According to HSE12s, CaScTaIr2 (100) [I-4m2, tetragonal] (slab thickness = 6.5 Å) (remark: doubtful: it includes the strain energy of another functional's geometry) has a surface energy σ of 1.68 J/m².
According to PBEsol, NaCrSe2 (11-20) [R3m, rhombohedral] (slab thickness = 3.7 Å) has a surface energy σ of 0.50 J/m².
At the r²SCAN+rVV10 level, orthorhombic AgInSe2 (100) (slab thickness = 14.6 Å) shows a surface energy σ of 0.43 J/m².
According to LDA, Ca6NiSb2 (10-10) [P-62m, hexagonal] (slab thickness = 14.2 Å) (remark: doubtful: it includes the strain energy of another functional's geometry) has a surface energy σ of 0.63 J/m².
According to HSE06, Cu3Au-type TiIr3 (111) (slab thickness = 8.9 Å) (remark: doubtful: it includes the strain energy of another functional's geometry) has a surface energy σ of 2.90 J/m².
At the PET-OMat-S+D3(BJ) (machine-learned potential) level, MnCO3 (010) [P2/c, monoclinic] (slab thickness = 14.3 Å) (remark: not the ground state) shows a surface energy σ of 0.96 J/m².
At the r2SCAN level, GdTe2 (100) [P4/nmm, tetragonal] (slab thickness = 4.4 Å) (remark: doubtful: it includes the strain energy of another functional's geometry) shows a surface energy σ of 0.38 J/m².
At the LDA level, MgS2 (11-20) [R-3m, rhombohedral] (slab thickness = 3.9 Å) (remark: doubtful: it includes the strain energy of another functional's geometry) shows a surface energy σ of 0.70 J/m².
At the LDA level, Ir3Rh (111) [Pm-3m, cubic] (slab thickness = 8.8 Å) (remark: doubtful: it includes the strain energy of another functional's geometry) shows a surface energy σ of 3.09 J/m².
According to PBEsol, Ba2Pd6GeAs (11-20) [R-3m, rhombohedral] (slab thickness = 13.3 Å) has a surface energy σ of 0.95 J/m².
At the PBEsol level, SmSF (100) [P4/nmm, tetragonal] (slab thickness = 7.7 Å) shows a surface energy σ of 0.71 J/m².
At the r²SCAN+rVV10 level, Ni2CuAl2 (11-20) [P3m1, trigonal] (slab thickness = 4.0 Å) shows a surface energy σ of 1.91 J/m².
According to EAM (force field), Fe2Pd8Al (001) [C2/m, monoclinic] (slab thickness = 11.6 Å) has a surface energy σ of 1.94 J/m².
According to HSE06, Sr2NiCu (10-10) [P6_3/mmc, hexagonal] (slab thickness = 3.6 Å) (remark: doubtful: it includes the strain energy of another functional's geometry) has a surface energy σ of 0.75 J/m².
At the LDA level, the (100) surface of LaAuInGa2 [Imm2] (8.7 Å film) (remark: doubtful: it includes the strain energy of another functional's geometry) shows a surface energy σ of 1.16 J/m².
At the SevenNet-0 (machine-learned potential) level, the (100) surface of KCd2F5 [Immm] (8.7 Å film) shows a surface energy σ of 0.42 J/m².